DFT results

We ran DFT (PBE) on H replacing O in YAuO2 [No. 194] ((0001)-oriented, in-plane biaxial strain of -1.5%, 1 of 16 sites doped) and found that its computed widest gap near the Fermi level is 2.169 eV and its computed gap between filled and empty levels is 0.000 eV.